Simulation summary

Experiment gives BaGa2GeS6 (trigonal, R3) a band gap of 3.26 eV. We ran HSE06 hybrid DFT on BaGa2GeS6 (space group P1, no. 1) and found that its calculated minimum vertical gap between the valence and conduction bands is 3.53 eV and its calculated band-gap energy (incl. SOC) is 3.48 eV. When rock-salt HoTe (space group Fm-3m) is calculated with r2SCAN meta-GGA, the ρ is 8.53 g/cm³, the E_hull (compound itself excluded from the hull) is 41 meV atom⁻¹ and the N(E_F) is 0.54 per eV per atom. When substitutional As on the Te site in ordered MgTe0.5Se0.5 (space group R3m, no. 160) is calculated with r2SCAN+rVV10, against HSE06's band edges, the donor transition level below the conduction band minimum is 2.44 eV, the acceptor level above the VBM is 0.90 eV and the distance of the deepest charge transition level from the closer band edge is 0.90 eV. We ran r2SCAN meta-GGA on Pt7Cu (space group Fm-3m, no. 225) and found that its formation energy per atom is -0.08 eV per atom. When GaAl7C32N16H32Br24 (space group C2, no. 5) is calculated with r2SCAN+D4, the net magnetic moment μ is 0.00 μ_B/atom. We ran DFT (PBEsol) on Y3CuO (space group Cmcm, no. 63) and found that its bulk modulus K is 86 GPa. When the (110) surface of CdTe (F-43m) is measured, the ionisation energy is 5.78 eV ((110) face, photothreshold). When CdTe (cubic, F-43m) is measured, the electron affinity is 4.4 eV. We ran band alignment in G0W0 (on r2SCAN's bands) on the (110) surface of zinc-blende CdTe (space group F-43m) (against: water) and found that its G0W0 ionization potential is 6.30 eV, its electron affinity from one-shot GW is 4.57 eV, its height of the G0W0 conduction band minimum above the proton reduction level at pH 7 is -0.54 eV, its hole driving force for water oxidation (G0W0, pH 7) is 1.05 eV and its G₀W₀ minimum band-edge margin for overall water splitting at neutral pH on the lowest-energy surface is -0.54 eV. When AgAsO3 (space group R-3, no. 148) is calculated with r2SCAN meta-GGA, the bulk modulus K is 128 GPa. We ran r2SCAN meta-GGA on the (100) surface of Ca3Ga4O9 (space group Cmm2) and found that its surface energy γ is 1.40 J/m². When La4Zn3O9 (space group C2/c, no. 15) is calculated with r2SCAN meta-GGA, the calculated E_g is 3.35 eV. When Ba7MgSn12O32 (space group Cm, no. 8) is calculated with r2SCANh, the net magnetic moment μ is 0.00 μ_B/atom. We ran r2SCAN meta-GGA on Cu8H (space group Fm-3m, no. 225) (spin polarization neglected) and found that its formation energy per atom is 0.05 eV per atom. We ran HSE06 hybrid DFT on Ag2CdSiSe2S2 (space group C2) and found that its calculated E_g is 1.72 eV. We ran r2SCAN meta-GGA on thortveitite-type Ni2As2O7 and found that its bulk modulus K is 136 GPa. We ran r2SCAN meta-GGA on BaRuO4 (space group P2_1/c, no. 14) and found that its formation energy per atom is -1.81 eV per atom. When Ca2In (space group Pnma, no. 62) is calculated with DFT (PBEsol), the net magnetic moment μ is 0.00 μ_B/atom. We ran r2SCAN meta-GGA on LaNi4Sb3O12 (space group P1) and found that its net magnetic moment μ is 0.00 μ_B/atom. When ScPS4 (space group P-1, no. 2) is calculated with r2SCAN+rVV10, without spin-orbit coupling, averaged at 300 K, over all directions, the mean hole effective mass m_h* is 1.49 mₑ. We ran r2SCAN+rVV10 on Ba2InI (space group Cmcm, no. 63) and found that its ρ is 5.08 g/cm³, its E_hull (compound itself excluded from the hull) is 44 meV atom⁻¹, its cohesive energy is 3.20 eV per atom and its N(E_F) is 0.64 per eV per atom. We ran r2SCAN meta-GGA on ScHf2Sb (space group Cmcm, no. 63) and found that its ρ is 9.48 g/cm³, its E_hull (compound itself excluded from the hull) is -35 meV atom⁻¹, its cohesive energy is 5.45 eV per atom and its N(E_F) is 0.75 per eV per atom. We ran G0W0 from r2SCAN, with the vacuum from r2SCAN on the (3-2-12) facet of Sr6YGa(BO3)6 (space group R-3, no. 148) (remark: about 0.3 eV more on a face of like energy) and found that its electron affinity from one-shot GW is 0.37 eV and its IP (G0W0, most stable surface) is 8.02 eV. We ran r2SCAN+rVV10 on BaNpO3 (space group Pm-3m) and found that its ρ is 8.13 g/cm³, its E_hull (compound itself excluded from the hull) is 46 meV atom⁻¹ and its cohesive energy is 6.55 eV per atom. We ran r2SCAN meta-GGA on Hf2Al3 (space group Fdd2) and found that its V/N is 17.9 Å³ per atom. We ran r2SCAN meta-GGA on Na8TbPaMo8O32 (space group I-4) (remark: 4f moments left out) and found that its net magnetic moment μ is 0.00 μ_B/atom.